Calculated properties

Within DFT (PBEsol), lanthanum-doped wurtzite GaN (8.33% of cation sites) ((0001) film, biaxial strain ε = -2%, one Ga$_{44}$La$_{4}$N$_{48}$ quasirandom cell, no domain walls) (remark: not checked against measurements) is found to have an e33 of 0.66 C/m2, an e31 of -0.66 C/m2, an e15 of -0.49 C/m2 and an e$_{31}$,f of -0.87 C/m2.

Within DFT-LDA, polar orthorhombic (Pca21) Hf$_{0.5}$Zr$_{0.5}$O$_{2}$ with Ga on 6.25% of the cation sites and compensating vacancies on 1.56% of the O sites ((001)-oriented film at +1% biaxial strain, single Hf$_{15}$Zr$_{15}$Ga$_{2}$O$_{63}$ special quasirandom structure) (remark: not checked against measurements) is found to have a cell parameter a of 5.237 Å, a unit-cell parameter b of 5.035 Å and a unit-cell parameter c of 4.980 Å.

An In atom (bonded to 5 O; 2.71 Å from the defect) at interstitial H (charge +1; as a hydroxyl; nearest metals In at 2.6 Å, In at 2.7 Å, In at 2.7 Å, Ga at 2.9 Å and In at 3.0 Å) in amorphous 10:1:1 indium-gallium-zinc oxide was studied in r2SCAN meta-GGA (remark: such values missed their lab check, which had only other elements; a learned potential made the glass), where its ¹¹⁵In quadrupolar coupling constant C_Q equals -192 MHz and its η$_{Q}$ equals 0.66.

Within r²SCAN + spin-orbit coupling + Boltzmann transport with a constant mean free path, full-Heusler YPd$_{2}$Sn (at the r2SCAN equilibrium geometry) (remark: the same calculation in r2SCAN missed its lab check; the lattice has imaginary phonons at 295 K in one or more functionals) is found to have an ordinary Hall coefficient R$_{0}$ in the weak-field limit at 295 K (negative for electron-like carriers) of 3.60 ×10⁻¹⁰ m³/C.

an O vacancy in the interfacial region of orthorhombic Hf$_{0.5}$Zr$_{0.5}$O$_{2}$(100) on amorphous SiO$_{2}$ (interface 1, depth 3.0 Å into a-SiO$_{2}$, 2 silicon neighbors) was studied in HSE06 hybrid DFT (remark: one site in one model; this method missed its lab check), where its (+2/0) charge transition level above the VBM of orthorhombic Hf$_{0.5}$Zr$_{0.5}$O$_{2}$ equals 2.36 eV, its transition level below conduction band of orthorhombic Hf0.5Zr0.5O2 (+2/0) equals 3.21 eV, its (+2/0) charge transition level above the VBM of amorphous SiO$_{2}$ equals 2.85 eV and its trap depth below the conduction band of amorphous SiO$_{2}$, +2/0 transition equals 4.62 eV.

Within LAK + a wind-force scattering model, the exchange of a solute In atom with a neighboring Al vacancy in cubic Al (Fm$\bar{3}$m) (jump distance 2.83 Å, fractional displacement (0, 0.5, 0.5)) (remark: the same calculation in r2SCAN missed its lab check) is found to have an electron-wind parameter K = ρZ_wind for I ∥ jump vector, counted negative when the wind drives the atom along the electron flow of -69 μΩ-cm.

Within DFT-LDA, perovskite SrTiO$_{3}$ with 1 substitutional W_Ti and 1 V_Sr in 4 formula units (most stable configuration found, fully relaxed, P1 symmetry, pseudocubic a ≤ b ≤ c) (remark: not checked against measurements; the cell is polar, so this may be a frozen ferroelectric's response; omits the quantum motion that keeps real SrTiO3 non-polar; includes local shifts around the defects) is found to have a polarization P from ionic displacements and formal charges of 14.7 μC/cm2.

Within optB88-vdW//rev-vdW-DF2, CO(ads) on Mo(321) (in-plane cell area 1.11 nm²) (remark: the surface itself rearranges; at best metastable in rev-vdW-DF2; a forced packing, past saturation; may be far too high, as forms that rebuild the surface were set aside) is found to have an average chemisorption or physisorption energy per adsorbate at 19.8 per nm², negative if bound of -0.97 eV.